DFT results

When a free-standing (101) film of 8 cation layers cut from polar orthorhombic (Pca21) ZrO2 (polar axis c, at +3% biaxial strain, bare) is calculated with r2SCAN+rVV10 (remark: not checked against measurements), the xx component of the bulk stress tensor at equal strain (x along the 5.21 Å in-plane cell vector, positive for tension) is 11.00 GPa, the bulk stress σyy at the same strain (y in-plane and perpendicular to the 5.21 Å cell edge, tension positive) is 6.55 GPa and the magnitude of the in-plane shear component of the bulk stress tensor at the same strain (x along the 5.21 Å cell vector) is 0.04 GPa.